Li3As (space group Fm-3m, No. 225)
functional: GGA-PBE
density: 2.76 g/cm³
cohesive energy: 2.65 eV/atom
observed: Li3As (hexagonal, P63/mmc): density 2.42 g/cm³ (calculated density)

Ta4UN5 (space group R-3m, No. 166)
functional: r2SCAN meta-GGA
remark: the magnetic order is undecided
net moment: 0.2 μB/atom

calcite-type FeBO3 (space group R-3c, No. 167)
functional: r2SCAN meta-GGA
energy of formation: -2.1 eV/atom

CaTlI3 (space group Pm-3m, No. 221)
functional: a fit to the RPA's screening (on r2SCAN's bands)
inverse range of the screening: 1.11 Å⁻¹

Zn2Hf3Ta2O13 (space group P-1)
functional: HSE06 hybrid DFT
volume: 14 Å³/atom

Rb2MnSO4F3 (space group P2_1/c, No. 14)
functional: r2SCAN+U+rVV10
largest atomic moment: 3.27 μB
magnetisation: 0.00 T
lead of parallel spins over the best other order: -7 meV per magnetic atom

Co4Rb3O8 (space group P-4, No. 81)
functional: r2SCAN+U
energy of formation: -1.3 eV/atom

PdIr2Ca2Si (space group C2/m, No. 12)
functional: r2SCAN meta-GGA
energy of formation: -0.7 eV/atom

Ba2NH (space group R-3m, No. 166)
functional: HSE06 hybrid DFT
calculated band gap: 1.9 eV

Re3PS3 (space group P-1)
functional: r2SCAN meta-GGA
energy of formation: -0.5 eV/atom

SnRu2Se2Cl4 (space group C2/m)
functional: r2SCAN meta-GGA
volume: 23 Å³/atom

MnCrI4 (space group P-1)
functional: r2SCAN+U
volume: 36 Å³/atom

MnLaN2 (space group Pmmn, No. 59)
functional: r2SCAN meta-GGA
density: 6.86 g/cm³
energy above competing phases: -43 meV/atom
cohesive energy: 5.33 eV/atom

NbTaZrB4 (space group Imm2, No. 44)
functional: GGA-PBE
density: 8.88 g/cm³
energy above competing phases: 20 meV/atom
cohesive energy: 7.50 eV/atom
states at Fermi level: 0.15 per eV per atom

Be3BN3 (space group P6_3/mmc, No. 194)
functional: r2SCAN meta-GGA
density: 2.48 g/cm³
energy above competing phases: 178 meV/atom
cohesive energy: 5.65 eV/atom

ilmenite SnMgO3
functional: vdW-DF-cx
energy of formation: -2.2 eV/atom

AlGaSb2 (space group P-4m2, No. 115)
functional: HSEsol
calculated band gap: 1.1 eV

MnAs2O7 (space group C2)
functional: r2SCAN meta-GGA
density: 4.54 g/cm³
energy above competing phases: 18 meV/atom
cohesive energy: 4.32 eV/atom

Cu2K2CsCl7 (space group Ccce, No. 68)
functional: r2SCAN+rVV10
calculated least direct gap: 0.76 eV

AlLa2Li (space group Fm-3m, No. 225)
functional: r2SCAN meta-GGA
volume: 28 Å³/atom

fluorite-type BaF2
functional: r2SCAN0
net moment: 0.0 μB/atom

CoTa8Te (space group Pmmn, No. 59)
functional: r2SCAN+rVV10
net moment: 0.0 μB/atom

MnOF2 (space group I4/mcm, No. 140)
functional: r2SCAN+U
volume: 13 Å³/atom

Au2SrO4 (space group I4_1/a, No. 88)
functional: HSE06 hybrid DFT
calculated band gap: 3.3 eV